With r2SCAN+rVV10, we obtain for vanadium substituting for Sn in trigonal HfZr2SnSe8 (P-3m1, No. 164) (substituted fraction x = 1/4) (remark: doubtful: the moment doesn't fit the electron count, so bands are partly filled on this k-mesh) a net spin magnetisation per cell of 1.222 Bohr magnetons and a maximum atom-resolved spin moment of 1.449 Bohr magnetons. With HSE06, we obtain for the point defect Pb_In (site 1 of 4) in monoclinic In4Al3As6Sb (Cm, No. 8) (substituted fraction x = 1/12) (remark: doubtful) a net spin magnetisation per cell of 0.500 Bohr magnetons and a maximum atom-resolved spin moment of 0.065 Bohr magnetons. With PBEsol, we obtain for the neutral point defect B_i in cubic NaSr4B3N6 (Im-3m, No. 229) (supercell size: 28 atoms) a net spin magnetisation per cell of 1 Bohr magnetons and a maximum atom-resolved spin moment of 0.069 Bohr magnetons. With LDA, we obtain for the point defect Au_Al in ZnAl2O4 spinel (Fd-3m, No. 227) (substituted fraction x = 1/16) a net spin magnetisation per cell of 2 Bohr magnetons and a maximum atom-resolved spin moment of 0.832 Bohr magnetons. Calculations on a neutral P vacancy (site 2 of 2) in Al7P2As3Sb2 (R3m) (56-atom cell) with r²SCAN (remark: doubtful) yield a net spin magnetisation per cell of 0.333 Bohr magnetons and a maximum atom-resolved spin moment of 0.025 Bohr magnetons. With PBEsol, we obtain for a neutral I vacancy (site 2 of 2) in InGeI3 (Cmcm) (30-atom cell) (remark: doubtful) a net spin magnetisation per cell of 0.317 Bohr magnetons and a maximum atom-resolved spin moment of 0.031 Bohr magnetons. With LDA (VWN), we obtain for the neutral point defect Va_Bi in tetragonal CaBi2O6 (P42/mnm, No. 136) (supercell size: 36 atoms) a net spin magnetisation per cell of 5 Bohr magnetons and a maximum atom-resolved spin moment of 0.679 Bohr magnetons. Calculations on Ag substituting for Mn in a sheet of Ca2MnI6 (1 in 4) with HSE06 yield a net spin magnetisation per cell of 16 Bohr magnetons and a maximum atom-resolved spin moment of 4.725 Bohr magnetons. With SCAN+rVV10, we obtain for Te substituting for Ni in Ni2SiO4 (Fd-3m) (1 in 8) a net spin magnetisation per cell of 14 Bohr magnetons and a maximum atom-resolved spin moment of 1.678 Bohr magnetons. Calculations on the neutral point defect Va_As (site 1 of 4) in orthorhombic Ga7P3As4 (Imm2, No. 44) (supercell size: 28 atoms) with r²SCAN (remark: doubtful) yield a net spin magnetisation per cell of 0.500 Bohr magnetons and a maximum atom-resolved spin moment of 0.058 Bohr magnetons. Calculations on the point defect Br_Se in rhombohedral Ag3NO3Se (R3c, No. 161) (substituted fraction x = 1/4) with SCAN+rVV10 yield a net spin magnetisation per cell of 1 Bohr magnetons and a maximum atom-resolved spin moment of 0.193 Bohr magnetons. With r2SCAN+rVV10, we obtain for the point defect Si_P in monoclinic Fe2P2O7 (C2/m, No. 12) (substituted fraction x = 1/6) a net spin magnetisation per cell of 25 Bohr magnetons and a maximum atom-resolved spin moment of 3.726 Bohr magnetons. With PBEsol, we obtain for the point defect As_O (next to 2 Ni and 1 W) in monoclinic NiWO4 (P2/c, No. 13) (substituted fraction x = 1/16) (remark: not the ground state; doubtful: the moment doesn't fit the electron count, so bands are partly filled on this k-mesh) a net spin magnetisation per cell of 5.138 Bohr magnetons and a maximum atom-resolved spin moment of 1.445 Bohr magnetons. With rVV10, we obtain for the neutral point defect Va_S (site 2 of 5) in trigonal Hf2Zr2S5Se3 (P3m1, No. 156) (supercell size: 36 atoms) (remark: doubtful) a net spin magnetisation per cell of 0.113 Bohr magnetons and a maximum atom-resolved spin moment of 0.013 Bohr magnetons. Calculations on the point defect Ta_Te in rhombohedral Na2SiTeO6 (R3, No. 146) (substituted fraction x = 1/4) with LDA+U yield a net spin magnetisation per cell of 0.999 Bohr magnetons and a maximum atom-resolved spin moment of 0.115 Bohr magnetons. With WC, we obtain for Cd substituting for Sc (site 2 of 2) in Sc2TaNbO8 (P2) (1 in 4) a net spin magnetisation per cell of 0.993 Bohr magnetons and a maximum atom-resolved spin moment of 0.088 Bohr magnetons. With r2SCAN+D3(BJ)-ATM, we obtain for the neutral point defect Va_Cl (site 1 of 2) in rhombohedral Na2LiScCl6 (R3, No. 146) (supercell size: 40 atoms) a net spin magnetisation per cell of 1 Bohr magnetons and a maximum atom-resolved spin moment of 0.420 Bohr magnetons. Calculations on the neutral point defect H_i in monoclinic Zn6S5Se (Cm, No. 8) (supercell size: 36 atoms) with PBEsol (remark: doubtful: the moment doesn't fit the electron count, so bands are partly filled on this k-mesh) yield a net spin magnetisation per cell of 0.894 Bohr magnetons and a maximum atom-resolved spin moment of 0.125 Bohr magnetons. Calculations on the neutral point defect Fe_Cu in cubic FePt6Cu (Fm-3m, No. 225) (supercell size: 32 atoms) with TM (remark: not the ground state; doubtful) yield a net spin magnetisation per cell of 20.83 Bohr magnetons. With AM05, we obtain for the point defect Si_Ga (site 1 of 3) in rhombohedral MnGa (R-3m, No. 166) (substituted fraction x = 1/13) (remark: doubtful) a net spin magnetisation per cell of 30.11 Bohr magnetons. With r²SCAN, we obtain for the point defect Zn_Ga in orthorhombic perovskite YGaO3 (substituted fraction x = 1/8) a net spin magnetisation per cell of 1 Bohr magnetons and a maximum atom-resolved spin moment of 0.183 Bohr magnetons. Calculations on the point defect P_S (site 1 of 2) in rhombohedral Cd7S4Se3 (R3, No. 146) (substituted fraction x = 1/8) with r²SCAN (remark: doubtful) yield a net spin magnetisation per cell of 1 Bohr magnetons and a maximum atom-resolved spin moment of 0.154 Bohr magnetons. With MS0, we obtain for the point defect Bi_Se (site 2 of 2) in orthorhombic SeO2 (Pmc21, No. 26) (substituted fraction x = 1/8) a net spin magnetisation per cell of 1 Bohr magnetons and a maximum atom-resolved spin moment of 0.639 Bohr magnetons. With r²SCAN, we obtain for Pb substituting for As in Cs2RbAsF6 (Fm-3m) (1 in 4) a net spin magnetisation per cell of 1 Bohr magnetons and a maximum atom-resolved spin moment of 0.235 Bohr magnetons. With r²SCAN, we obtain for the point defect Ag_Zn (site 7 of 7) in monoclinic HgZn7S7Te (Pm, No. 6) (substituted fraction x = 1/14) (remark: doubtful) a net spin magnetisation per cell of 0.333 Bohr magnetons and a maximum atom-resolved spin moment of 0.070 Bohr magnetons. With r²SCAN, we obtain for Te substituting for Cu (site 1 of 2) in Cu3PS4 (Pmn21) (1 in 12) a net spin magnetisation per cell of 0.997 Bohr magnetons and a maximum atom-resolved spin moment of 0.340 Bohr magnetons. Calculations on Bi substituting for Ge in Ag2CdGeS4 (Pmn21) (1 in 4) with LDA yield a net spin magnetisation per cell of 0.911 Bohr magnetons and a maximum atom-resolved spin moment of 0.093 Bohr magnetons. With r2SCAN+rVV10, we obtain for the neutral point defect Va_Ba in hexagonal BaMnCO3F2 (P63/m, No. 176) (supercell size: 48 atoms) a net spin magnetisation per cell of 28 Bohr magnetons. Calculations on the neutral point defect Va_H (site 1 of 3) in monoclinic KH3O2 (P21/c, No. 14) (supercell size: 24 atoms) with PBEsol yield a net spin magnetisation per cell of 1 Bohr magnetons and a maximum atom-resolved spin moment of 0.266 Bohr magnetons. With r2SCAN+D3(BJ), we obtain for a neutral Sn vacancy (site 2 of 3) in Sn3GeO8 (Cm) (36-atom cell) a net spin magnetisation per cell of 4 Bohr magnetons and a maximum atom-resolved spin moment of 0.786 Bohr magnetons. Calculations on Ta substituting for Ca in CaWO4 (C2/c) (1 in 4) with SOGGA (remark: doubtful) yield a net spin magnetisation per cell of 0.001 Bohr magnetons and a maximum atom-resolved spin moment of 0.000 Bohr magnetons. Calculations on Ti substituting for Pb in rock-salt PbSe (Fm-3m) (1 in 16) with TASK (remark: doubtful) yield a net spin magnetisation per cell of 1.995 Bohr magnetons and a maximum atom-resolved spin moment of 1.429 Bohr magnetons.